FePtSb6 (C2/m); r2SCAN+rVV10; minimum Fe–Sb interatomic distance 2.51 Å; minimum Pt–Sb interatomic distance 2.64 Å
Hf2In (I4/mmm); r2SCAN; Hf–Hf nearest-neighbor distance 3.09 Å; In–In nearest-neighbor distance 3.09 Å
MgGa2As2 (P2/m); r2SCAN; Ga–Ga nearest-neighbor distance 2.40 Å; minimum Ga–As interatomic distance 2.49 Å; minimum Mg–As interatomic distance 2.79 Å
FeRhPdZn (F-43m); r2SCAN; minimum Fe–Pd interatomic distance 2.60 Å; minimum Fe–Rh interatomic distance 2.60 Å; minimum Rh–Zn interatomic distance 2.60 Å
Rb2Cd5As4 (Cmcm); r2SCAN+rVV10; minimum Cd–As interatomic distance 2.62 Å; minimum Rb–As interatomic distance 3.55 Å
TiNb6In (Pm-3); r2SCAN; Nb–Nb nearest-neighbor distance 2.56 Å; minimum Ti–Nb interatomic distance 2.93 Å; minimum Nb–In interatomic distance 2.96 Å
Sr2Rh4GaAs3 (P-4m2); r2SCAN; minimum Rh–As interatomic distance 2.46 Å; minimum Rh–Ga interatomic distance 2.50 Å; minimum Sr–Rh interatomic distance 3.25 Å
La4SnP2 (I-42d); r2SCAN+rVV10; minimum La–P interatomic distance 2.97 Å; minimum La–Sn interatomic distance 3.18 Å
Mg2Co3Si (R-3m); r2SCAN; minimum Co–Si interatomic distance 2.39 Å; minimum Mg–Co interatomic distance 2.81 Å
Rb2AgRhCl6 (Fm-3m); r2SCAN+rVV10; minimum Rh–Cl interatomic distance 2.36 Å; minimum Ag–Cl interatomic distance 2.62 Å; minimum Rb–Cl interatomic distance 3.53 Å
C4H12AlLi (P21/c); r2SCAN+rVV10; minimum C–H interatomic distance 1.10 Å; minimum Al–C interatomic distance 2.00 Å; minimum Li–C interatomic distance 2.21 Å
Ni5GaP2 (Immm); r2SCAN; minimum Ni–P interatomic distance 2.18 Å; minimum Ni–Ga interatomic distance 2.53 Å